First-principles data

With vdW-DF-cx, we obtain for niobium diselenide in #194 (+1.5% uniaxial strain parallel to [1$\bar{1}$00]) a mean density of states in a window of roughly ±0.4 eV centred on E$_F$ of 0.636 states/eV per atom. Calculations on dicobalt germanide in #62 (ferromagnetically ordered) with hybrid DFT (HSE06) yield a mean density of states in a window of roughly ±0.4 eV centred on E$_F$ of 0.196 states/eV per atom, a DOS spin polarization near E$_F$ of 20.68 % and a maximum atom-resolved spin moment of 1.603 μ_B. With DFT-PBEsol, we obtain for PtAgB$_2$F$_8$ in #164 a mean density of states in a window of roughly ±0.4 eV centred on E$_F$ of 0.561 states/eV per atom. Calculations on Ta$_8$GaP$_3$ in #89 with DFT (LDA) yield a mean density of states in a window of roughly ±0.4 eV centred on E$_F$ of 0.581 states/eV per atom. Calculations on Hf$_5$PbSe$_8$ in #12 with r2SCAN+rVV10 yield a mean density of states in a window of roughly ±0.4 eV centred on E$_F$ of 0.420 states/eV per atom. With WC, we obtain for Ir$_3$Pb$_7$ in #229 (cell parameters taken from Ir$_3$Sn$_7$) a mean density of states in a window of roughly ±0.4 eV centred on E$_F$ of 0.455 states/eV per atom. With DFT (LDA), we obtain for MoTi$_2$SnS$_8$ in #156 a mean density of states in a window of roughly ±0.4 eV centred on E$_F$ of 0.308 states/eV per atom. Calculations on BaMgZnGa2 in I-4m2 with MS-PBEl yield a mean density of states in a window of roughly ±0.4 eV centred on E$_F$ of 0.467 states/eV per atom. With DFT-PBEsol, we obtain for Sr$_2$PtAuGa$_{12}$ in #139 ((100) in-plane biaxial strain of +2%) a mean density of states in a window of roughly ±0.4 eV centred on E$_F$ of 0.289 states/eV per atom, a strain energy per atom of 5.195 meV/atom and a half-trace of the in-plane stress tensor (compression negative) of 2.174 GPa. With DFT (r2SCAN), we obtain for Zr$_5$Sb$_4$ in #193 a mean density of states in a window of roughly ±0.4 eV centred on E$_F$ of 0.563 states/eV per atom. Calculations on Co$_4$RhNiAl$_6$ in #44 (+1% uniaxial strain parallel to [001]) with DFT (r2SCAN) yield a mean density of states in a window of roughly ±0.4 eV centred on E$_F$ of 0.344 states/eV per atom, a DOS spin polarization near E$_F$ of 37.28 % and a maximum atom-resolved spin moment of 0.720 μ_B. With MS0, we obtain for Ir$_3$RuS$_8$ in #148 a mean density of states in a window of roughly ±0.4 eV centred on E$_F$ of 0.596 states/eV per atom.